DFT results

HSE06 gives the (110) surface of MoPt3 (space group Pmmm) (6.8 Å film) a density of states within about 0.2 eV of the Fermi level of 0.592 states/eV per atom.
HSE06 gives the Ti₃CuGa₃(100) surface (space group C2/m) (9.8-Å-thick slab) a density of states within about 0.2 eV of the Fermi level of 0.609 states/eV per atom.
PBEsol predicts that the (110) surface of Fe3Pd5 (space group P4/mmm) (9.6 Å film) has a density of states within about 0.2 eV of the Fermi level of 0.771 states/eV per atom, a spin polarisation near the Fermi level of -61.80 % and a largest spin moment on one atom of 3.252 μB.
LDA predicts that Fe₄Al₃Si (space group P4/mmm) has a density of states within about 0.2 eV of the Fermi level of 1.013 states/eV per atom, a spin polarisation near the Fermi level of -32.86 % and a largest spin moment on one atom of 0.671 μB.
HSE06 predicts that Cu₆Zn (space group R3̄) has a density of states within about 0.2 eV of the Fermi level of 0.210 states/eV per atom.
HSE03 predicts that the Hf₃Pt₂PdZnIn₂(010) surface (space group Amm2) (12.9-Å-thick slab) has a density of states within about 0.2 eV of the Fermi level of 0.515 states/eV per atom.
HSE06 predicts that the Sc₄TiIr₅(110) surface (space group P4/mmm) (4.4-Å-thick slab) (remark: doubtful) has a density of states within about 0.2 eV of the Fermi level of 0.374 states/eV per atom.
HSEsol predicts that a film with its surfaces parallel to the (100) planes of Hf₂Co₂In (~7 Å thick, indexed on the ordered crystal's axes, outermost Co replaced by Ir) has a density of states within about 0.2 eV of the Fermi level of 0.521 states/eV per atom.
r2SCAN gives the Fr₂TaCl₆(111) surface (space group Fm3̄m) (6.0-Å-thick slab) a density of states within about 0.2 eV of the Fermi level of 1.418 states/eV per atom.
r²SCAN+SOC predicts that the ScHf₂N₃(101̄0) surface (space group P3̄m1) (11.0-Å-thick slab) has a density of states within about 0.2 eV of the Fermi level of 0.260 states/eV per atom.
HSE06 predicts that the Sc₂Hf₂Co₃(101̄1) surface (space group R3̄m) (11.2-Å-thick slab) has a density of states within about 0.2 eV of the Fermi level of 0.441 states/eV per atom.
MS0 predicts that the Ba₅RhAu₂(010) surface (space group Pbam) (13.4-Å-thick slab) has a density of states within about 0.2 eV of the Fermi level of 0.799 states/eV per atom.
PBEsol predicts that URuGa (space group P6̄2m) has a density of states within about 0.2 eV of the Fermi level of 1.812 states/eV per atom, a spin polarisation near the Fermi level of 50.90 % and a largest spin moment on one atom of 1.282 μB.
HISS predicts that the (100) surface of YNbSn (space group P4/nmm) (6.2 Å film) (remark: doubtful) has a density of states within about 0.2 eV of the Fermi level of 0.815 states/eV per atom.
optB88-vdW gives a film with its surfaces parallel to the (110) planes of Ca₂PdAu (~10 Å thick, outermost Ca replaced by Mg) (remark: doubtful) a density of states within about 0.2 eV of the Fermi level of 0.396 states/eV per atom.
r²SCAN+SOC gives the Ta₃WC₃(112̄0) surface (space group R3m) (7.7-Å-thick slab) a density of states within about 0.2 eV of the Fermi level of 0.497 states/eV per atom.
r2SCAN gives the CoNi₂Al₂(001) surface (space group I4/mmm) (14.4-Å-thick slab) a density of states within about 0.2 eV of the Fermi level of 0.594 states/eV per atom.
PBEsol predicts that a (010) film of IrRhAl4 (about 7 Å thick (on the ordered crystal's own axes), with Pt for the outermost Al) has a density of states within about 0.2 eV of the Fermi level of 0.868 states/eV per atom.
HSE12 predicts that Zr₃NbC₂N₂ (space group R3̄m) has a density of states within about 0.2 eV of the Fermi level of 0.260 states/eV per atom.
r²SCAN+SOC gives the KRh₂P₂(101) surface (space group I4/mmm) (3.7-Å-thick slab) a density of states within about 0.2 eV of the Fermi level of 0.886 states/eV per atom.
rev-vdW-DF2 gives the In₂GeSTe₂(110) surface (space group I4mm) (11.8-Å-thick slab) (remark: doubtful) a density of states within about 0.2 eV of the Fermi level of 0.313 states/eV per atom.
BEEF-vdW predicts that the Ca₃Pd₂Ag(110) surface (space group P4/mmm) (10.0-Å-thick slab) has a density of states within about 0.2 eV of the Fermi level of 0.323 states/eV per atom.
r2SCAN predicts that HfZrSeTe₃ (space group Cm) has a density of states within about 0.2 eV of the Fermi level of 0.125 states/eV per atom.
rev-vdW-DF2 predicts that a film with its surfaces parallel to the (100) planes of Ba₃Al₂Sn₂ (~11 Å thick, outermost Al replaced by Cd) has a density of states within about 0.2 eV of the Fermi level of 0.792 states/eV per atom.